Simulation summary

[DFT-HSE06] Na4AgI5 (sodium silver iodide) in R-3m: calculated electronic band gap = 3.71 eV